Calculated properties

| Formula | Space group | System | Method | Result |
|---|---|---|---|---|
| Al₃Co(0001) surface | P6₃/mmc | 3.7 Å film | r²SCAN | D(E) averaged from about 0.2 eV below to about 0.2 eV above E_F 0.685 states/eV per atom; spin polarization ratio near the Fermi energy 72.67 %; largest local magnetic moment (spin contribution) 0.603 μ_B |
| Sr2MgAg3Bi4 | P-4m2 | neutral Mg interstitial, 30-atom cell, from the pure elements | PBEsol | E_form 2.0 eV |
| BaMnO₆W(112̄0) surface | P312 | 10.2 Å film | HSE06 | net spin moment 0.3 μB/atom |
| CdN₂Si(110) surface | I4̄2d | 10.1 Å film | r²SCAN | calculated band gap 1.8 eV |